Simulation summary

Formula & System & Method & Remark & Electron affinity [eV] \\
\hline
boron antimonide & free-standing 2D crystal & HSE06@PBE & - & 4.04 \\
In2SeS & free-standing 2D crystal & WC & doubtful & 3.59 \\
Hf2TiSnS8 & free-standing 2D crystal, uniaxial strain ε_yy = +1%, y in-plane and ⊥ shortest lattice vector & GGA-PBEsol & - & 5.74 \\
GeSb2Se2Te2 & free-standing 2D crystal & r²SCAN & doubtful & 4.88 \\